With DFT-HSE06, we obtain for an O vacancy with added H and F near the a-Al₂O₃/a-InGaZnO₄ interface (5.1 Å into the amorphous Al2O3 from interface 1) (remark: one site in one model; a nearby site is lower; a lower state of another sort isn't counted; a lower structure may be missing; not checked against measurements) a passivation reaction energy (negative if exothermic) exchanging atoms with H2 molecules and F2 molecules (Fermi level at mid-gap of amorphous InGaZnO4) of -5.81 eV and a passivation reaction energy (negative if exothermic) from HF (Fermi level at mid-gap of amorphous InGaZnO4) of -2.91 eV.